First-principles data

We ran DFT-PBE on a (010)-oriented surface of Al2GaP2As (Imm2) (t_film = 5.9 Å) and found that its EA is 4.9 eV.

When the (100) surface of SiWO4 (Cmmm) (12.7 Å film) is calculated with DFT (r2SCAN), the EA is 5.3 eV.